First-principles data

[r2SCAN] Ga₆B₅O₁₅F₃ (space group P6₃/m): effective mass of holes in the a–b plane = 15 m₀, m_h* along c = 4.3 m₀
[r2SCAN] GaZn₂SbO₆ (space group R3): minimum gallium–oxygen bond distance d_min = 1.95 angstrom, minimum antimony–oxygen bond distance d_min = 1.97 angstrom, minimum zinc–oxygen bond distance d_min = 1.99 angstrom
[r2SCAN] Bi3CuO6 (space group Cmc21): total magnetic moment per atom = 0.02 μB per atom
[r2SCAN] LaMnGa4 (space group Pmma): mean La Bader volume = 22.6 Å^3, mean Mn Bader volume = 14.2 Å^3, mean Ga Bader volume = 19.4 Å^3
[HSE06] Cr₂YBa₂F₁₁ (space group P3₂): calculated E_gap = 4.27 eV
[r2SCAN] Fe₃TaB₂ (space group P6/mmm): minimum iron–boron bond distance d_min = 2.10 angstrom, minimum tantalum–boron bond distance d_min = 2.71 angstrom
[r²SCAN+rVV10] AuY₄PTe₂ (space group P2/m): electron occupation of the 4d subshell per yttrium atom = 2.1, electron occupation of the 5d subshell per gold atom = 9.5, centre of gravity of the occupied Au 5d states with respect to the Fermi energy = -5.31 eV, electron occupation of the 3p subshell per phosphorus atom = 4.0, centre of gravity of the occupied P 3p states with respect to the Fermi energy = -3.09 eV, electron occupation of the 5s subshell per tellurium atom = 1.6
[r2SCAN] CaPdAu2Ga4 (space group R-3m): calcium 3d density of states at the Fermi energy per eV per calcium atom = 0.31, palladium 4d density of states at the Fermi energy per eV per palladium atom = 0.18, gold 5d density of states at the Fermi energy per eV per gold atom = 0.10, gallium 4s density of states at the Fermi energy per eV per gallium atom = 0.094, gallium 4p density of states at the Fermi energy per eV per gallium atom = 0.43
[r²SCAN+rVV10] NdCeGeCl₂ (space group P3m1): effective mass of holes in the a–b plane = 46 m₀
[r2SCAN] ZnPt₂Sc₄ (space group R-3m) (remark: metallic, and in good metals electrons carry most of the heat): bulk modulus divided by modulus of rigidity = 2.90, longitudinal acoustic velocity = 4.52 km/s, transverse acoustic velocity = 2.20 km/s, Debye sound velocity v_D = 2.47 km/s, Debye temperature T_D = 272 K, minimum lattice thermal conductivity = 0.68 W/m-K
[r2SCAN] CoZrSi₃ (space group Cmmm): electron occupation of the 4d subshell per zirconium atom = 3.2, centre of gravity of the occupied Zr 4d states with respect to the Fermi energy = -2.75 eV, electron occupation of the 3d subshell per cobalt atom = 8.1, centre of gravity of the occupied Co 3d states with respect to the Fermi energy = -2.27 eV, electron occupation of the 3p subshell per silicon atom = 2.8, centre of gravity of the occupied Si 3p states with respect to the Fermi energy = -4.22 eV
[r²SCAN+U] Ti₃Na₂Cl₈ (space group C2/m): average electron effective mass = 4.20 m₀
[r²SCAN shifted to the HSE06 gap] NiBaIO₆ (space group P312): index of refraction at 589 nm for light polarized perpendicular to the c-axis = 2.34, refractive index n_c at 589 nm = 1.94
[r²SCAN+rVV10 shifted to the HSE06 gap] SrCa5Sb4 (space group C2/m): index of refraction at 589 nm for light polarized 20° from the c-axis = 3.28, index of refraction at 589 nm along a principal axis tilted 15° from a = 3.63, b-axis refractive index at 589 nm = 3.69
[r2SCAN] AgCu₃Sc₄ (space group P4/mmm): V_zz at the Ag nucleus = -2.18 ×10²¹ V/m², electric field gradient asymmetry η at the silver nucleus = 0.00
[r2SCAN] La5Au2C2 (space group Pbam): electron occupation of the 5d subshell per lanthanum atom = 2.1, centre of gravity of the occupied La 5d states with respect to the Fermi energy = -1.81 eV, electron occupation of the 4f subshell per lanthanum atom = 0.2, centre of gravity of the occupied La 4f states with respect to the Fermi energy = -1.77 eV, electron occupation of the 5d subshell per gold atom = 9.5, centre of gravity of the occupied Au 5d states with respect to the Fermi energy = -4.78 eV
[r2SCAN] Sc4AuZnC2 (space group P-6m2): average interband contribution to Im(ε) in the 800–2500 nm range = 25
[r2SCAN] BiGa₂Mg (space group P4/mmm): ρλ along the worst axis = 10.7 ×10⁻¹⁶ Ω m²
[r2SCAN] K2GeS6O21 (space group P-3): electron occupation of the 3p subshell per potassium atom = 6.0, DOS-weighted average of E − E_VBM over occupied K 3p states = -10.23 eV, electron occupation of the 4s subshell per germanium atom = 0.6, DOS-weighted average of E − E_VBM over occupied Ge 4s states = -10.48 eV, electron occupation of the 4p subshell per germanium atom = 1.1, DOS-weighted average of E − E_VBM over occupied Ge 4p states = -7.59 eV
[r²SCAN+rVV10] SnMg₃Rb₂As₄ (space group Cm): Fermi-level density of states = 0.012 per eV per atom
[r2SCAN] RhMgCa₂Ba (space group P4/mmm): number of electrons outside the atoms per formula unit = 0.05
[HSE06] Dy₂PrTl₃Te₆ (space group C2/m) (remark: 4f levels left out): calculated E_gap = 0.94 eV
[r2SCAN] Pd₂Mg₂Sc₃ (space group C2/m): interband ε_2 at 3 eV = 8.6, interband ε_2 at 5 eV = 7.6
[r²SCAN+rVV10] FrScPo2 (space group P63/mmc): effective mass of holes in the a–b plane = 0.30 m₀
[r²SCAN+rVV10] CH₇ClCuN₂O₆ (space group Pnma): convex hull distance ΔE_hull = 464 meV/atom, E_coh = 3.63 eV/atom, crystallographic density D_x = 2.35 g/cm^3
[r²SCAN+rVV10 shifted to the HSE06 gap] C₁₁H₉N₅O₆ (space group P-1): calculated excess of the optical onset over the energy gap = 0.02 eV, optical absorption edge at 10 μm⁻¹ (direct transitions only) = 3.28 eV, α_direct at λ = 589 nm = 0.00 per μm, maximum theoretical PV efficiency for a 0.5-micrometer-thick absorber (direct absorption only) = 7.8 %
[r2SCAN] GdNiSn (space group Pnma): Drude plasma frequency = 2.84 eV, RMS Fermi velocity = 3.12 ×10⁵ m/s, interconnect figure of merit ρλ = 20.3 ×10⁻¹⁶ Ω m², lowest plasma frequency ω_p = 2.11 eV, largest principal value of ω_p = 3.75 eV, resistivity scaling figure of merit ρλ for the best axis = 11.3 ×10⁻¹⁶ Ω m²
[r²SCAN+rVV10] TaNaK₂Te₄ (space group I-42m): effective mass of holes in the a–b plane = 0.55 m₀, m_h* along c = 1.2 m₀
[HSE06] TiMn₇Ca₃Sr₅O₂₄ (space group Cm): calculated E_gap = 2.01 eV
[r2SCAN] GaZnAgCu (space group P4mm): Drude plasma frequency = 8.33 eV, RMS Fermi velocity = 12.9 ×10⁵ m/s, interconnect figure of merit ρλ = 9.57 ×10⁻¹⁶ Ω m², lowest plasma frequency ω_p = 8.25 eV, largest principal value of ω_p = 8.50 eV, resistivity scaling figure of merit ρλ for the best axis = 9.39 ×10⁻¹⁶ Ω m²
[r2SCAN] MnZn₃S₄ (space group P3m1): average manganese spin moment with its induced spin polarisation included = 4.84 μ_B
[r²SCAN+rVV10 shifted to the HSE06 gap] C₁₂H₈CuN₁₀ (space group P2₁/c): index of refraction at 589 nm along a principal axis tilted 20° from a = 1.70, b-axis refractive index at 589 nm = 1.72, index of refraction at 589 nm for light polarized 11° from the c-axis = 1.82